{"formula": "alpha-aluminum(III) oxide", "sg": "R-3c", "case": "interstitial Ir atom, charge state 0, total spin 1/2, approximate point group C1", "xc": "DD-PBE0 on HSE06 geometries", "remark": "this charge is never the stable one", "total spin population on the Al atoms [electrons]": -0.02, "total spin population on the Ir atoms [electrons]": 0.77, "total spin population on the O atoms [electrons]": 0.24}
{"formula": "wurtzite aluminium nitride", "case": "Y at the Al position paired with B at the Al position, q = +1, S = 1/2, approximate Cs symmetry", "xc": "PBEsol on HSE06 geometries", "total spin population on the Al atoms [electrons]": 0.02, "total spin population on the B atoms [electrons]": 0.00, "total spin population on the N atoms [electrons]": 0.98, "total spin population on the Y atoms [electrons]": 0.00}
{"formula": "monoclinic hafnium(IV) oxide", "case": "Si at the Hf position paired with Al at the Hf position, charge state 0, total spin 1/2, approximate point group C1", "xc": "HSE06", "remark": "a lower, rearranged state exists", "total spin population on the Al atoms [electrons]": 0.00, "total spin population on the Hf atoms [electrons]": -0.02, "total spin population on the O atoms [electrons]": 1.02, "total spin population on the Si atoms [electrons]": -0.01}
{"formula": "monoclinic gallium sesquioxide", "case": "Fe at the Ga position paired with Al at the Ga position, 0 charge state, spin-5/2, at Ga sites with 6 and 6 O neighbors at average distances of 2.00 and 2.00 Å respectively, near-C1 symmetry", "xc": "r2SCAN on HSE06 geometries", "total spin population on the Al atoms [electrons]": 0.00, "total spin population on the Fe atoms [electrons]": 4.20, "total spin population on the Ga atoms [electrons]": 0.04, "total spin population on the O atoms [electrons]": 0.76}